First-principles data

crystal; symmetry; system; theory; H···A distance (A = nearest acceptor faced by F–H, here F) [Å]; F···F distance to the nearest acceptor that the F–H bond points toward [Å]; F–H···F bond angle for the closest acceptor that F–H points towards [degrees]
cubic CaF₂ (calcium fluoride); Fm-3m, no. 225; H-F pair (Hᵢ–Fᵢ), charge 0, C3v symmetry, atom: the defect's H, with 1 F and 3 Ca as neighbours; r2SCAN; 1.33; 2.32; 179